Computed values

compound & space group & system & theory & defect formation enthalpy ΔH$_{f}$ [eV] \\
\hline
ZnSiN$_{2}$ (zinc silicon nitride) & #156 & neutral Si vacancy (V$_\text{Si}$), 36-atom cell, chemical potentials of the pure elements & PBE & 3.65 \\